DFT results

With MACE-MPA-0 (machine-learned potential), we obtain for SrHOI in No. 186 (-3% equibiaxial strain in (0001)) an E_strained − E_unstrained of 9.723 meV/atom and an average in-plane stress (tensile positive) of -2.274 GPa.

With GFN1-xTB (tight binding), we obtain for wurtzite gallium phosphide (-2.25% equibiaxial strain in (11-20)) an E_strained − E_unstrained of 10.42 meV/atom and an average in-plane stress (tensile positive) of -3.342 GPa.